[HSE06] Mg2OSe [Pmmn], Cl on O's site: transition level above valence band (+1/0) = 3.55 eV, transition level below conduction band (+1/0) = 0.02 eV
[DD-RSH-CAM] CdAl4As4Se [R3m, #160], arsenic vacancy defect (VAs), Wyckoff site 3a, x = 0, y = 0, z = 0.05 (remark: further charges may be stable): transition level above valence band (+3/+1) = 0.61 eV, transition level below conduction band (+3/+1) = 1.81 eV, transition level above valence band (+1/0) = 1.47 eV, transition level below conduction band (+1/0) = 0.95 eV, transition level above valence band (0/-1) = 1.82 eV, transition level below conduction band (0/-1) = 0.60 eV